Relaxed structures from a DFT study of O on P's site at the coherent twin boundary on (111) in BP (F-43m)

They can include metastable forms and reference structures, such as a clean host or a free molecule. Learned potentials proposed many of the starting structures, and made any amorphous part.

A guest at one site (B168OP167, charge +1), relaxed in r2SCAN:
336
Lattice="9.6231 -5.5559 0 0 11.1118 0 0 0 36.7155" pbc="T T T"
B 3.194 0.037 0.019
B 4.773 2.772 0.019
P 9.611 -5.547 1.94
P 4.797 -2.77 1.943
P 7.997 -2.769 1.935
P 6.405 0.006 1.941
P 9.605 0.016 1.935
P 8.005 2.787 1.943
P 3.194 5.563 1.94
P 6.404 5.563 1.94
P 1.592 8.341 1.94
P 3.188 0.04 2.016
P 1.572 2.797 1.958
P 4.768 2.776 2.016
B 9.594 -3.691 2.586
B 4.806 -0.913 2.6
B 8.008 -0.919 2.593
B 6.402 1.851 2.6
B 9.612 1.863 2.594
B 1.579 4.649 2.586
B 4.804 4.638 2.595
B 8.009 4.638 2.595
B 3.196 7.413 2.595
B 6.401 7.413 2.594
B 1.593 10.189 2.595
B 3.122 1.902 2.791
O 2.923 2.016 4.449
P 1.65 -0.864 4.541
P -0.001 1.874 4.538
P 1.585 4.62 4.538
P 4.781 4.559 4.54
P 4.817 -0.959 4.553
P 8.021 -0.926 4.554
P 6.447 1.864 4.552
P 8.024 4.633 4.555
P 0.023 7.426 4.552
P 3.208 7.403 4.555
P 6.412 7.379 4.552
B 1.714 1.077 5.108
B 3.132 3.534 5.108
B 8.034 -4.635 5.214
B 3.212 -1.852 5.22
B 6.44 -1.878 5.227
B 9.613 -1.846 5.21
B 8.054 0.919 5.227
B 6.417 3.701 5.22
B 4.793 6.442 5.214
B 1.616 6.473 5.214
B 0.026 9.297 5.214
B 5.112 0.753 5.339
P 1.658 0.96 7.119
P 3.206 3.641 7.119
P 8.036 -4.636 7.168
P 6.429 -1.871 7.182
P 4.829 0.916 7.209
P 8.043 0.924 7.182
P 0.007 3.701 7.172
P 6.428 3.699 7.175
P 1.618 6.471 7.168
P 4.82 6.465 7.167
P 0.019 9.262 7.167
P 3.218 9.252 7.175
B 8.035 -2.789 7.834
B 0.035 0.007 7.79
B 3.22 -0.009 7.823
B 6.459 -0.025 7.841
B 1.612 2.774 7.834
B 4.826 2.773 7.823
B 8.035 2.779 7.829
B 0.018 5.548 7.834
B 3.219 5.523 7.79
B 6.43 5.549 7.827
B 1.618 8.325 7.827
B 4.819 8.32 7.829
P 8.032 -2.785 9.819
P 0.024 0.002 9.796
P 3.218 -0.005 9.814
P 6.43 -0.008 9.827
P 1.615 2.772 9.817
P 4.821 2.773 9.814
P 8.033 2.776 9.816
P 0.013 5.549 9.819
P 3.219 5.535 9.796
P 6.429 5.55 9.813
P 1.616 8.325 9.813
P 4.821 8.323 9.816
B 8.036 -4.637 10.467
B 3.218 -1.859 10.472
B 6.425 -1.863 10.476
B 1.617 0.923 10.473
B 4.822 0.92 10.473
B 8.034 0.923 10.476
B 0.011 3.698 10.477
B 3.217 3.695 10.473
B 6.427 3.699 10.472
B 1.619 6.471 10.467
B 4.82 6.469 10.466
B 0.015 9.26 10.466
P 8.032 -4.637 12.433
P 3.217 -1.857 12.436
P 6.424 -1.858 12.439
P 1.614 0.921 12.437
P 4.821 0.921 12.438
P 8.029 0.922 12.439
P 0.01 3.699 12.439
P 3.217 3.699 12.437
P 6.424 3.699 12.436
P 1.616 6.475 12.433
P 4.819 6.474 12.432
P 0.011 9.258 12.432
B 1.613 -0.93 13.09
B 4.82 -0.931 13.09
B 8.028 -0.931 13.091
B 0.009 1.847 13.09
B 3.216 1.847 13.09
B 6.424 1.848 13.09
B 1.613 4.625 13.09
B 4.82 4.624 13.09
B 8.029 4.625 13.088
B 0.011 7.405 13.085
B 3.217 7.403 13.088
B 6.424 7.4 13.085
P 6.422 -3.709 15.054
P 1.611 -0.929 15.056
P 4.818 -0.929 15.057
P 8.026 -0.929 15.057
P 0.007 1.848 15.056
P 3.215 1.848 15.057
P 6.422 1.849 15.057
P 1.611 4.627 15.056
P 4.818 4.626 15.056
P 8.026 4.626 15.055
P 0.008 7.405 15.054
P 3.215 7.404 15.055
B 4.818 -2.782 15.709
B 8.025 -2.782 15.709
B 0.006 -0.004 15.71
B 3.214 -0.003 15.71
B 6.422 -0.003 15.71
B 1.61 2.775 15.71
B 4.818 2.775 15.71
B 8.026 2.775 15.709
B 0.007 5.553 15.709
B 3.214 5.553 15.71
B 6.422 5.552 15.709
B 1.611 8.331 15.709
P 4.816 -2.78 17.676
P 8.023 -2.78 17.676
P 0.004 -0.002 17.676
P 3.212 -0.002 17.677
P 6.419 -0.002 17.677
P 1.608 2.776 17.676
P 4.816 2.776 17.677
P 8.024 2.776 17.676
P 0.004 5.554 17.676
P 3.212 5.554 17.676
P 6.42 5.554 17.676
P 1.608 8.332 17.676
B 8.023 -4.632 18.33
B 3.211 -1.854 18.33
B 6.419 -1.854 18.33
B 1.607 0.924 18.33
B 4.815 0.924 18.331
B 8.023 0.924 18.33
B 0.003 3.702 18.33
B 3.211 3.702 18.33
B 6.419 3.702 18.33
B 1.607 6.48 18.33
B 4.815 6.48 18.33
B 0.004 9.258 18.33
P 8.02 -4.63 20.297
P 3.209 -1.852 20.296
P 6.417 -1.852 20.297
P 1.605 0.926 20.297
P 4.813 0.926 20.297
P 8.021 0.926 20.297
P 0.001 3.704 20.296
P 3.209 3.704 20.297
P 6.417 3.704 20.296
P 1.605 6.482 20.297
P 4.813 6.482 20.297
P 0.001 9.259 20.297
B 6.416 -3.704 20.951
B 1.605 -0.926 20.951
B 4.812 -0.926 20.951
B 8.02 -0.926 20.951
B 0.001 1.852 20.951
B 3.208 1.852 20.951
B 6.416 1.852 20.951
B 1.604 4.63 20.951
B 4.812 4.63 20.951
B 8.02 4.63 20.951
B 0.001 7.408 20.951
B 3.208 7.408 20.951
P 6.414 -3.703 22.917
P 9.622 -3.703 22.917
P 1.602 -0.925 22.917
P 4.81 -0.925 22.917
P 8.018 -0.925 22.917
P 3.206 1.853 22.917
P 6.414 1.853 22.917
P 9.622 1.853 22.917
P 1.602 4.631 22.917
P 4.81 4.631 22.917
P 8.018 4.631 22.917
P 3.206 7.409 22.917
B 9.621 -5.554 23.572
B 4.809 -2.777 23.572
B 8.017 -2.777 23.572
B 3.205 0.002 23.572
B 6.413 0.001 23.572
B 9.621 0.002 23.572
B 1.602 2.779 23.572
B 4.809 2.779 23.572
B 8.017 2.779 23.572
B 3.206 5.557 23.572
B 6.413 5.557 23.572
B 1.602 8.335 23.572
P 9.619 -5.553 25.536
P 4.807 -2.775 25.536
P 8.015 -2.775 25.536
P 3.203 0.003 25.536
P 6.411 0.003 25.536
P 9.619 0.003 25.536
P 1.599 2.781 25.536
P 4.807 2.781 25.536
P 8.015 2.781 25.536
P 3.203 5.559 25.536
P 6.411 5.559 25.536
P 1.599 8.337 25.536
B 8.014 -4.627 26.193
B 3.203 -1.849 26.193
B 6.41 -1.849 26.193
B 9.618 -1.849 26.193
B 1.599 0.929 26.193
B 4.807 0.929 26.193
B 8.014 0.929 26.193
B 3.203 3.707 26.193
B 6.41 3.707 26.193
B 9.618 3.707 26.193
B 1.599 6.485 26.193
B 4.807 6.485 26.193
P 8.011 -4.626 28.182
P 3.2 -1.847 28.181
P 6.408 -1.847 28.182
P 9.616 -1.847 28.181
P 1.596 0.93 28.182
P 4.804 0.931 28.181
P 8.011 0.931 28.182
P 3.2 3.709 28.182
P 6.407 3.709 28.181
P 9.615 3.708 28.182
P 1.596 6.487 28.182
P 4.804 6.487 28.182
B 9.614 -5.552 28.843
B 4.803 -2.772 28.842
B 8.011 -2.773 28.842
B 3.199 0.005 28.842
B 6.407 0.005 28.842
B 9.615 0.005 28.842
B 1.596 2.783 28.842
B 4.803 2.783 28.842
B 8.011 2.783 28.842
B 3.2 5.562 28.843
B 6.407 5.561 28.842
B 1.596 8.339 28.842
P 4.801 -2.771 30.805
P 8.009 -2.772 30.804
P 3.197 0.007 30.804
P 6.405 0.006 30.805
P 9.613 0.006 30.804
P 1.594 2.784 30.804
P 4.801 2.784 30.804
P 8.008 2.784 30.805
P 3.197 5.564 30.807
P 6.404 5.562 30.804
P 9.611 5.561 30.807
P 1.593 8.341 30.804
B 6.405 -3.697 31.458
B 9.613 -3.698 31.46
B 1.593 -0.919 31.461
B 4.8 -0.918 31.46
B 8.009 -0.92 31.459
B 3.197 1.858 31.459
B 6.403 1.859 31.46
B 9.612 1.859 31.458
B 1.594 4.636 31.46
B 4.801 4.636 31.461
B 8.006 4.635 31.463
B 3.197 7.418 31.463
P 6.402 -3.696 33.422
P 9.611 -3.697 33.425
P 1.591 -0.917 33.426
P 4.798 -0.916 33.426
P 8.007 -0.919 33.423
P 3.195 1.86 33.424
P 6.4 1.859 33.426
P 9.61 1.86 33.422
P 1.592 4.637 33.425
P 4.797 4.637 33.426
P 8.002 4.635 33.429
P 3.195 7.421 33.429
B 8.006 -4.623 34.078
B 3.194 -1.834 34.091
B 6.402 -1.843 34.076
B 9.612 -1.845 34.08
B 1.593 0.934 34.082
B 4.796 0.935 34.085
B 8.005 0.934 34.076
B 3.195 3.71 34.082
B 6.394 3.707 34.091
B 9.609 3.711 34.079
B 1.591 6.491 34.078
B 4.799 6.491 34.079
P 6.4 -1.843 36.038
P 9.609 -1.844 36.045
P 1.59 0.938 36.049
P 8.003 0.935 36.038
P 3.191 3.71 36.049
P 9.607 3.712 36.041
P 1.591 6.492 36.039
P 4.797 6.492 36.041
P 8.004 6.489 36.039
P 3.192 -1.829 36.063
P 4.793 0.937 36.053
P 6.388 3.706 36.063
B 9.609 -5.548 36.696
B 4.797 -2.766 36.698
B 8.002 -2.769 36.692
B 6.4 0.009 36.695
B 9.607 0.012 36.692
B 1.594 2.784 36.704
B 8.002 2.785 36.698
B 3.194 5.564 36.696
B 6.4 5.564 36.697
B 1.59 8.344 36.697

A guest at one site (B168OP167, charge +1), relaxed in r2SCAN:
336
Lattice="9.6231 -5.5559 0 0 11.1118 0 0 0 36.7155" pbc="T T T"
P 8.038 -2.853 1.94
P 4.799 -2.771 1.942
P 3.133 0.022 1.94
P 6.415 0.001 1.942
P 1.585 2.703 1.94
P 4.823 2.785 1.942
P 8.075 2.833 1.94
P 0 5.543 1.942
P 3.208 5.556 1.942
P 6.49 5.578 1.94
P 1.548 8.389 1.94
O 0 0 2.282
B 6.406 -3.698 2.599
B 8.034 -0.964 2.599
B 4.771 -0.919 2.599
B 1.421 -0.82 2.619
B 0 1.641 2.619
B 3.217 1.858 2.599
B 6.441 1.884 2.599
B 1.589 4.592 2.599
B 4.852 4.637 2.599
B 8.203 4.736 2.619
B 0 7.398 2.599
B 3.182 7.44 2.599
P 6.415 -3.703 4.566
P 1.582 -0.913 4.582
P 4.804 -0.922 4.56
P 8.02 -0.934 4.56
P 0 1.828 4.582
P 3.208 1.853 4.566
P 6.422 1.857 4.56
P 1.603 4.622 4.56
P 4.819 4.634 4.56
P 8.041 4.643 4.582
P 0 7.408 4.566
P 3.201 7.413 4.56
B 8.015 -4.627 5.241
B 6.412 -1.851 5.213
B 3.201 -1.848 5.209
B 1.608 0.929 5.241
B 4.814 0.93 5.213
B 8.021 0.923 5.213
B 0 3.697 5.209
B 3.211 3.705 5.213
B 6.422 3.708 5.209
B 1.602 6.479 5.213
B 4.809 6.486 5.213
B 0 9.256 5.241
P 8.016 -4.628 7.196
P 6.413 -1.851 7.179
P 3.202 -1.849 7.178
P 1.606 0.928 7.196
P 4.813 0.928 7.179
P 8.019 0.924 7.179
P 0 3.699 7.178
P 3.21 3.705 7.179
P 6.42 3.707 7.178
P 1.603 6.48 7.179
P 4.81 6.484 7.179
P 0 9.257 7.196
B 4.809 -2.776 7.831
B 8.017 -2.776 7.838
B 0 0.001 7.843
B 3.21 0.001 7.838
B 6.415 0.001 7.834
B 1.606 2.78 7.838
B 4.814 2.78 7.831
B 8.019 2.776 7.838
B 0 5.553 7.831
B 3.208 5.556 7.834
B 6.413 5.557 7.838
B 1.604 8.332 7.838
P 4.811 -2.777 9.821
P 8.019 -2.776 9.825
P 0 0 9.828
P 3.209 0 9.825
P 6.415 0 9.822
P 1.604 2.78 9.825
P 4.812 2.779 9.821
P 8.018 2.777 9.825
P 0 5.555 9.821
P 3.208 5.556 9.822
P 6.414 5.556 9.825
P 1.605 8.333 9.825
B 8.018 -4.629 10.482
B 3.208 -1.852 10.482
B 6.414 -1.851 10.48
B 1.605 0.927 10.482
B 4.812 0.927 10.48
B 8.019 0.925 10.48
B 0 3.705 10.482
B 3.208 3.705 10.48
B 6.415 3.704 10.482
B 1.604 6.481 10.48
B 4.81 6.483 10.48
B 0 9.259 10.482
P 8.019 -4.629 12.443
P 3.208 -1.852 12.443
P 6.415 -1.851 12.442
P 1.604 0.927 12.443
P 4.812 0.927 12.442
P 8.019 0.926 12.442
P 0 3.705 12.443
P 3.208 3.705 12.442
P 6.415 3.704 12.443
P 1.604 6.482 12.442
P 4.811 6.483 12.442
P 0 9.26 12.443
B 6.415 -3.703 13.095
B 1.604 -0.926 13.095
B 4.811 -0.925 13.095
B 8.019 -0.926 13.095
B 0 1.853 13.095
B 3.208 1.853 13.095
B 6.416 1.852 13.095
B 1.604 4.63 13.095
B 4.811 4.631 13.095
B 8.019 4.63 13.095
B 0 7.408 13.095
B 3.207 7.408 13.095
P 6.415 -3.703 15.059
P 1.604 -0.926 15.059
P 4.811 -0.925 15.059
P 8.019 -0.926 15.059
P 0 1.852 15.059
P 3.208 1.853 15.059
P 6.415 1.852 15.059
P 1.604 4.63 15.059
P 4.811 4.631 15.059
P 8.019 4.63 15.059
P 0 7.408 15.059
P 3.207 7.408 15.059
B 4.811 -2.777 15.712
B 8.019 -2.778 15.712
B 0 0 15.712
B 3.208 0 15.712
B 6.415 0 15.712
B 1.604 2.778 15.712
B 4.812 2.778 15.712
B 8.019 2.778 15.712
B 0 5.556 15.712
B 3.207 5.556 15.712
B 6.415 5.556 15.712
B 1.604 8.334 15.712
P 4.811 -2.777 17.676
P 8.019 -2.778 17.676
P 0 0 17.676
P 3.208 0 17.676
P 6.415 0 17.676
P 1.604 2.778 17.676
P 4.812 2.778 17.676
P 8.019 2.778 17.676
P 0 5.556 17.676
P 3.208 5.556 17.676
P 6.415 5.556 17.676
P 1.604 8.334 17.676
B 8.019 -4.63 18.33
B 3.207 -1.852 18.33
B 6.415 -1.852 18.33
B 1.604 0.926 18.33
B 4.811 0.926 18.33
B 8.019 0.926 18.33
B 0 3.704 18.33
B 3.207 3.704 18.33
B 6.415 3.704 18.33
B 1.604 6.482 18.33
B 4.811 6.482 18.33
B 0 9.26 18.33
P 8.019 -4.63 20.294
P 3.207 -1.852 20.294
P 6.415 -1.852 20.294
P 1.604 0.926 20.294
P 4.811 0.926 20.294
P 8.019 0.926 20.294
P 0 3.704 20.294
P 3.208 3.704 20.294
P 6.415 3.704 20.294
P 1.604 6.482 20.294
P 4.811 6.482 20.294
P 0 9.26 20.294
B 6.415 -3.704 20.947
B 1.604 -0.926 20.947
B 4.811 -0.926 20.947
B 8.019 -0.926 20.947
B 0 1.852 20.947
B 3.207 1.852 20.947
B 6.415 1.852 20.947
B 1.604 4.63 20.947
B 4.811 4.63 20.947
B 8.019 4.63 20.947
B 0 7.408 20.947
B 3.207 7.408 20.947
P 6.415 -3.704 22.911
P 1.604 -0.926 22.911
P 4.811 -0.926 22.911
P 8.019 -0.926 22.911
P 0 1.852 22.911
P 3.208 1.852 22.911
P 6.415 1.852 22.911
P 1.604 4.63 22.911
P 4.811 4.63 22.911
P 8.019 4.63 22.911
P 0 7.408 22.911
P 3.207 7.408 22.911
B 4.811 -2.778 23.565
B 8.019 -2.778 23.565
B 0 0 23.565
B 3.207 0 23.565
B 6.415 0 23.565
B 1.604 2.778 23.565
B 4.811 2.778 23.565
B 8.019 2.778 23.565
B 0 5.556 23.565
B 3.207 5.556 23.565
B 6.415 5.556 23.565
B 1.604 8.334 23.565
P 4.811 -2.777 25.527
P 8.019 -2.777 25.527
P 0 0 25.527
P 3.208 0 25.527
P 6.415 0 25.527
P 1.604 2.779 25.527
P 4.811 2.778 25.527
P 8.019 2.778 25.527
P 0 5.556 25.527
P 3.208 5.556 25.527
P 6.415 5.556 25.527
P 1.604 8.334 25.527
B 8.019 -4.63 26.183
B 3.207 -1.852 26.182
B 6.415 -1.851 26.183
B 1.604 0.926 26.183
B 4.812 0.927 26.183
B 8.019 0.926 26.183
B 0 3.704 26.182
B 3.208 3.704 26.183
B 6.415 3.704 26.182
B 1.604 6.482 26.183
B 4.811 6.482 26.183
B 0 9.26 26.183
P 8.018 -4.629 28.169
P 3.208 -1.852 28.169
P 6.414 -1.851 28.169
P 1.604 0.927 28.169
P 4.812 0.927 28.169
P 8.019 0.925 28.169
P 0 3.705 28.169
P 3.208 3.705 28.169
P 6.415 3.704 28.169
P 1.604 6.481 28.169
P 4.81 6.483 28.169
P 0 9.259 28.169
B 4.811 -2.778 28.83
B 8.018 -2.777 28.828
B 0 0 28.828
B 3.209 0.001 28.828
B 6.415 0 28.831
B 1.604 2.779 28.828
B 4.811 2.778 28.83
B 8.019 2.777 28.828
B 0 5.556 28.83
B 3.208 5.556 28.831
B 6.414 5.557 28.828
B 1.604 8.333 28.828
P 4.81 -2.777 30.791
P 8.017 -2.775 30.788
P 0 0 30.787
P 3.21 0.001 30.788
P 6.415 0 30.792
P 1.605 2.78 30.788
P 4.813 2.779 30.791
P 8.018 2.776 30.788
P 0 5.555 30.791
P 3.207 5.556 30.792
P 6.412 5.557 30.788
P 1.605 8.332 30.788
B 6.415 -3.703 31.442
B 1.606 -0.927 31.436
B 4.812 -0.926 31.448
B 8.019 -0.925 31.448
B 0 1.855 31.436
B 3.208 1.853 31.442
B 6.415 1.852 31.448
B 1.604 4.631 31.448
B 4.811 4.63 31.448
B 8.017 4.629 31.436
B 0 7.408 31.442
B 3.208 7.408 31.448
P 6.408 -3.699 33.406
P 1.609 -0.929 33.397
P 4.812 -0.925 33.413
P 8.018 -0.925 33.413
P 0 1.859 33.397
P 3.215 1.857 33.407
P 6.415 1.852 33.413
P 1.604 4.631 33.413
P 4.811 4.631 33.413
P 8.013 4.627 33.397
P 0 7.4 33.406
P 3.208 7.408 33.413
B 8.021 -4.631 34.029
B 1.601 0.925 34.029
B 0 9.263 34.029
B 3.209 -1.852 34.068
B 6.417 -1.851 34.072
B 4.811 0.925 34.072
B 8.018 0.927 34.072
B 0 3.706 34.068
B 3.206 3.705 34.072
B 6.414 3.704 34.068
B 1.605 6.483 34.072
B 4.812 6.481 34.072
P 7.996 -4.616 36.015
P 3.208 -1.852 36.032
P 6.415 -1.852 36.039
P 1.627 0.94 36.016
P 4.811 0.927 36.039
P 8.02 0.927 36.039
P 0 3.704 36.032
P 3.207 3.704 36.039
P 6.415 3.704 36.032
P 1.603 6.483 36.039
P 4.812 6.483 36.039
P 0 9.234 36.015
B 0 0.001 36.335
B 4.81 -2.776 36.695
B 8.027 -2.78 36.692
B 3.202 -0.005 36.692
B 6.415 0.001 36.696
B 1.596 2.776 36.692
B 4.813 2.779 36.695
B 8.018 2.786 36.692
B 0 5.555 36.695
B 3.208 5.557 36.696
B 6.421 5.551 36.692
B 1.605 8.342 36.692

A guest at one site (B168OP167, charge +1), relaxed in r2SCAN:
336
Lattice="9.6231 -5.5559 0 0 11.1118 0 0 0 36.7155" pbc="T T T"
B 0.087 0.049 0.17
O 0.286 0.164 1.826
P 8.05 -2.85 1.92
P 3.208 0.021 1.918
P 6.419 -0.03 1.932
P 8.014 2.744 1.933
P 1.623 2.767 1.918
P 4.81 2.776 1.934
P -0.001 5.549 1.934
P 3.184 5.573 1.932
P 6.384 5.567 1.933
P 4.806 8.336 1.934
P 1.557 8.395 1.92
B 1.494 -0.776 2.487
B 0.075 1.681 2.487
B 8.038 -0.967 2.593
B 4.797 -0.933 2.594
B 6.39 1.825 2.607
B 3.217 1.857 2.59
B 9.619 1.851 2.6
B 1.592 4.62 2.594
B 4.776 4.621 2.607
B 3.182 7.444 2.593
B 6.413 7.404 2.6
B 7.718 4.456 2.718
P 1.549 -0.893 4.499
P 4.795 -0.933 4.549
P 8.011 -0.945 4.548
P 0.001 1.787 4.499
P 1.59 4.618 4.549
P 3.188 7.409 4.548
P 3.201 1.847 4.553
P 6.401 1.832 4.563
P 9.612 1.843 4.556
P 4.787 4.627 4.563
P 8.003 4.62 4.589
P 6.403 7.402 4.556
B 6.402 -1.859 5.207
B 9.612 -1.886 5.17
B 1.595 0.92 5.213
B 4.795 0.913 5.214
B 8.011 0.911 5.208
B 3.189 3.695 5.214
B 6.371 3.678 5.221
B 9.611 3.693 5.203
B 1.591 6.472 5.207
B 4.795 6.482 5.208
B 8.005 6.476 5.203
B 3.173 9.266 5.17
P 6.402 -1.859 7.169
P 9.612 -1.877 7.151
P 1.594 0.919 7.173
P 4.799 0.917 7.175
P 8.009 0.914 7.17
P 3.194 3.697 7.175
P 6.401 3.695 7.183
P 9.612 3.699 7.17
P 1.592 6.473 7.169
P 4.797 6.478 7.17
P 8.01 6.474 7.17
P 3.181 9.262 7.151
B 8.007 -2.787 7.821
B 3.193 -0.007 7.826
B 6.404 -0.008 7.827
B 9.613 -0.017 7.814
B 1.591 2.768 7.826
B 4.795 2.768 7.83
B 8.01 2.769 7.824
B 3.196 5.549 7.827
B 9.613 5.55 7.826
B 6.403 5.551 7.824
B 1.59 8.326 7.821
B 4.792 8.332 7.814
P 8.01 -2.784 9.812
P 3.197 -0.007 9.815
P 6.406 -0.006 9.814
P 9.614 -0.011 9.808
P 1.593 2.771 9.815
P 4.801 2.772 9.818
P 8.011 2.771 9.814
P 3.198 5.55 9.814
P 6.406 5.551 9.814
P 9.614 5.55 9.815
P 1.594 8.328 9.812
P 4.798 8.331 9.808
B 6.405 -1.858 10.469
B 9.613 -1.859 10.472
B 1.595 0.92 10.473
B 4.802 0.919 10.473
B 8.012 0.918 10.47
B 3.197 3.698 10.473
B 6.407 3.698 10.472
B 9.614 3.698 10.472
B 1.593 6.475 10.469
B 4.802 6.478 10.47
B 8.01 6.476 10.472
B 3.197 9.254 10.472
P 6.408 -1.857 12.434
P 9.616 -1.857 12.436
P 1.597 0.921 12.437
P 4.805 0.921 12.437
P 8.013 0.921 12.435
P 3.2 3.7 12.437
P 6.409 3.7 12.436
P 9.616 3.699 12.436
P 1.596 6.477 12.434
P 4.805 6.479 12.435
P 8.012 6.478 12.436
P 3.2 9.255 12.436
B 9.616 -3.708 13.09
B 4.805 -0.931 13.089
B 8.012 -0.931 13.088
B 3.201 1.848 13.09
B 6.409 1.847 13.088
B 9.617 1.847 13.089
B 1.597 4.626 13.089
B 4.805 4.626 13.088
B 8.013 4.626 13.089
B 3.201 7.403 13.088
B 6.409 7.404 13.089
B 1.597 10.181 13.09
P 9.619 -3.707 15.056
P 4.807 -0.929 15.055
P 8.015 -0.929 15.055
P 3.203 1.849 15.056
P 6.411 1.849 15.055
P 9.619 1.849 15.055
P 1.599 4.627 15.055
P 4.807 4.627 15.055
P 8.015 4.627 15.056
P 3.203 7.405 15.055
P 6.411 7.405 15.055
P 1.6 10.183 15.056
B 8.015 -2.781 15.71
B 3.204 -0.003 15.71
B 6.411 -0.003 15.709
B 9.619 -0.003 15.709
B 1.6 2.775 15.71
B 4.808 2.775 15.709
B 8.015 2.775 15.71
B 3.204 5.553 15.709
B 6.412 5.553 15.71
B 9.619 5.553 15.71
B 1.6 8.331 15.71
B 4.807 8.331 15.709
P 8.018 -2.779 17.676
P 3.206 -0.001 17.676
P 6.414 -0.001 17.676
P 9.621 -0.001 17.676
P 1.602 2.777 17.676
P 4.81 2.777 17.676
P 8.018 2.777 17.676
P 3.206 5.555 17.676
P 6.414 5.555 17.676
P 9.622 5.555 17.676
P 1.602 8.332 17.676
P 4.81 8.332 17.676
B 6.414 -1.853 18.33
B 9.622 -1.853 18.33
B 1.603 0.925 18.33
B 4.81 0.925 18.33
B 8.018 0.925 18.33
B 3.207 3.703 18.33
B 6.414 3.703 18.33
B 9.622 3.703 18.33
B 1.603 6.481 18.33
B 4.81 6.481 18.33
B 8.018 6.481 18.33
B 3.207 9.259 18.33
P 8.02 -4.63 20.296
P 3.209 -1.852 20.297
P 6.417 -1.852 20.297
P 1.605 0.926 20.297
P 4.813 0.926 20.297
P 8.021 0.926 20.297
P 0.001 3.704 20.297
P 3.209 3.704 20.297
P 6.417 3.704 20.296
P 1.605 6.482 20.297
P 4.813 6.482 20.297
P 0.001 9.26 20.296
B 6.417 -3.703 20.951
B 1.605 -0.926 20.951
B 4.813 -0.926 20.951
B 8.021 -0.926 20.951
B 0.002 1.852 20.951
B 3.209 1.852 20.951
B 6.417 1.852 20.951
B 1.605 4.63 20.951
B 4.813 4.63 20.951
B 8.021 4.63 20.951
B 0.002 7.408 20.951
B 3.209 7.408 20.951
P 6.42 -3.702 22.917
P 1.608 -0.924 22.917
P 4.816 -0.924 22.917
P 8.023 -0.924 22.917
P 0.004 1.854 22.917
P 3.212 1.854 22.917
P 6.419 1.854 22.917
P 1.608 4.632 22.917
P 4.816 4.632 22.917
P 8.023 4.632 22.917
P 0.004 7.41 22.917
P 3.212 7.41 22.917
B 4.816 -2.776 23.572
B 8.024 -2.776 23.572
B 0.004 0.002 23.572
B 3.212 0.002 23.572
B 6.42 0.002 23.572
B 1.608 2.78 23.572
B 4.816 2.78 23.572
B 8.024 2.78 23.572
B 0.004 5.558 23.572
B 3.212 5.558 23.572
B 6.42 5.558 23.572
B 1.608 8.336 23.572
P 4.819 -2.775 25.537
P 8.026 -2.774 25.537
P 0.007 0.003 25.536
P 3.214 0.003 25.537
P 6.422 0.003 25.537
P 1.61 2.782 25.537
P 4.818 2.781 25.537
P 8.026 2.782 25.536
P 0.007 5.56 25.537
P 3.215 5.559 25.537
P 6.422 5.559 25.536
P 1.611 8.337 25.537
B 8.027 -4.626 26.193
B 3.215 -1.849 26.194
B 6.423 -1.849 26.193
B 1.611 0.93 26.193
B 4.818 0.929 26.193
B 8.027 0.93 26.193
B 0.007 3.708 26.194
B 3.215 3.707 26.193
B 6.423 3.708 26.193
B 1.611 6.486 26.193
B 4.819 6.485 26.193
B 0.007 9.264 26.193
P 8.03 -4.625 28.181
P 3.219 -1.848 28.184
P 6.426 -1.847 28.182
P 1.613 0.931 28.181
P 4.821 0.931 28.181
P 8.029 0.932 28.182
P 0.01 3.711 28.184
P 3.217 3.709 28.181
P 6.426 3.709 28.182
P 1.614 6.488 28.182
P 4.822 6.486 28.182
P 0.01 9.265 28.181
B 4.825 -2.774 28.846
B 8.03 -2.773 28.844
B 0.01 0.005 28.842
B 3.217 0.005 28.843
B 6.426 0.005 28.841
B 1.613 2.783 28.843
B 4.821 2.783 28.842
B 8.031 2.785 28.843
B 0.01 5.565 28.846
B 3.218 5.561 28.842
B 6.427 5.562 28.843
B 1.614 8.34 28.844
P 4.828 -2.774 30.809
P 8.033 -2.772 30.806
P 0.012 0.006 30.804
P 3.219 0.006 30.805
P 6.428 0.007 30.802
P 1.615 2.784 30.805
P 4.823 2.784 30.803
P 8.033 2.787 30.806
P 0.012 5.568 30.809
P 3.22 5.562 30.802
P 6.431 5.562 30.806
P 1.617 8.342 30.806
B 6.437 -3.702 31.47
B 1.615 -0.919 31.462
B 4.825 -0.92 31.458
B 8.032 -0.918 31.459
B 0.012 1.857 31.462
B 3.219 1.858 31.46
B 6.429 1.86 31.456
B 1.616 4.637 31.458
B 4.826 4.637 31.456
B 8.034 4.638 31.464
B 0.013 7.424 31.47
B 3.222 7.414 31.459
P 6.442 -3.703 33.443
P 1.617 -0.915 33.429
P 4.826 -0.92 33.419
P 8.034 -0.917 33.421
P 0.016 1.857 33.429
P 3.222 1.859 33.425
P 6.431 1.86 33.418
P 1.617 4.639 33.419
P 4.827 4.638 33.418
P 8.037 4.64 33.433
P 0.015 7.43 33.443
P 3.223 7.415 33.421
B 8.058 -4.637 34.114
B 3.221 -1.845 34.075
B 6.431 -1.845 34.077
B 1.614 0.931 34.084
B 4.829 0.933 34.071
B 8.034 0.937 34.078
B 0.014 3.711 34.075
B 3.224 3.714 34.071
B 6.43 3.712 34.075
B 1.618 6.491 34.077
B 4.829 6.488 34.078
B 0.014 9.296 34.114
P 3.22 -1.844 36.035
P 6.427 -1.846 36.035
P 4.834 0.934 36.03
P 8.034 0.933 36.038
P 0.014 3.71 36.035
P 3.226 3.718 36.03
P 6.426 3.709 36.036
P 1.615 6.488 36.035
P 4.825 6.49 36.038
P 8.063 -4.633 36.111
P 1.636 0.944 36.052
P 0.02 9.298 36.111
B 4.822 -2.771 36.691
B 8.027 -2.771 36.69
B 3.237 0.012 36.681
B 6.43 0.004 36.69
B 1.629 2.796 36.681
B 4.823 2.784 36.688
B 8.025 2.79 36.696
B 0.012 5.56 36.691
B 3.219 5.565 36.69
B 6.429 5.554 36.696
B 1.614 8.336 36.69
